formula & system & theory & remark & result \\
\hline
silicon-rich a-SiN:H ([H] = 13 at.%, cell composition Si$_{52}$N$_{56}$H$_{16}$) & one triplet O2 molecule & r2SCAN+rVV10 & not checked against measurements; the glass is a bond-switching model; the search can miss sites where the gas takes an electron or reacts & median over 5 cells of the minimum solution energy (relative to the free gas, negative if bound) -0.19 eV; ZPE-corrected solution energy at the most stable site (relative to the free gas, negative if bound, median of 5 cells) -0.16 eV \\
glassy LaAlO$_{3}$ & one H2 molecule & PBE0-D3(BJ) on r2SCAN+rVV10 geometries & not checked against measurements; a learned potential made the glass; in some cells a lower site may be missing, or a structure isn't fully relaxed & median over 5 cells of the minimum solution energy (relative to the free gas, negative if bound) -0.04 eV \\
amorphous MgSiO3 & one He atom & r2SCAN on r2SCAN+rVV10 geometries & not checked against measurements; a learned potential made the glass & median over 5 cells of the minimum solution energy (relative to the free gas, negative if bound) 0.07 eV \\
a-Si:H with C_H = 10 at.% (simulation cell: H$_{12}$Si$_{108}$) & one Kr atom & rev-vdW-DF2 on r2SCAN+rVV10 geometries & not checked against measurements; a learned potential made the glass & median over 5 cells of the minimum solution energy (relative to the free gas, negative if bound) 0.19 eV \\
amorphous TiSi2O6 & one HCl molecule & r2SCAN on r2SCAN+rVV10 geometries & not checked against measurements; a learned potential made the glass; for the intact gas, which may also react with the glass; in some cells counted from a lower form of the glass & median over 5 cells of the minimum solution energy (relative to the free gas, negative if bound) -0.20 eV \\
amorphous SiBCN with 8% H (modelled as Si28B24N54C8H10) & one NO molecule & r2SCAN on r2SCAN+rVV10 geometries & not checked against measurements; the glass is a bond-switching model; the search can miss sites where the gas takes an electron or reacts; for the intact gas, which may also react with the glass; in some cells counted from a lower form of the glass, or a structure isn't fully relaxed, or another electronic state may be lower & median over 5 cells of the minimum solution energy (relative to the free gas, negative if bound) -0.19 eV \\
amorphous GeSe2 & one triplet O2 molecule & r2SCAN on r2SCAN+rVV10 geometries & not checked against measurements; a learned potential made the glass; the search can miss sites where the gas takes an electron or reacts & median over 5 cells of the minimum solution energy (relative to the free gas, negative if bound) -0.05 eV \\
amorphous GeO2 & one triplet O2 molecule & r2SCAN+rVV10 & not checked against measurements; a learned potential made the glass; the search can miss sites where the gas takes an electron or reacts & median over 5 cells of the minimum solution energy (relative to the free gas, negative if bound) -0.30 eV; ZPE-corrected solution energy at the most stable site (relative to the free gas, negative if bound, median of 5 cells) -0.27 eV \\
porous organosilicate glass (SiCOH) with two methyl groups to three Si (modelled as Si27C18O45H54) & one NO molecule & r2SCAN on r2SCAN+rVV10 geometries & not checked against measurements; the glass is a bond-switching model; the search can miss sites where the gas takes an electron or reacts & median over 5 cells of the minimum solution energy (relative to the free gas, negative if bound) -0.09 eV \\
glassy GeS$_{2}$ & one Cl2 molecule & r2SCAN+rVV10 & not checked against measurements; a learned potential made the glass; for the intact gas, which may also react with the glass & median over 5 cells of the minimum solution energy (relative to the free gas, negative if bound) -0.57 eV; ZPE-corrected solution energy at the most stable site (relative to the free gas, negative if bound, median of 5 cells) -0.55 eV \\
amorphous CaMgSi2O6 & one H2 molecule & r2SCAN on r2SCAN+rVV10 geometries & not checked against measurements; a learned potential made the glass & median over 5 cells of the minimum solution energy (relative to the free gas, negative if bound) 0.07 eV \\
amorphous As2Se3 & one H2 molecule & rev-vdW-DF2 on r2SCAN+rVV10 geometries & not checked against measurements; a learned potential made the glass & median over 5 cells of the minimum solution energy (relative to the free gas, negative if bound) -0.07 eV \\